Computed values

## Zn3InGaN4 (P-43m)
DFT-r2SCAN results
density: 6.24 g/cm³
energy above competing phases: 290 meV/atom
cohesive energy: 3.09 eV/atom
states at Fermi level: 0.00 per eV per atom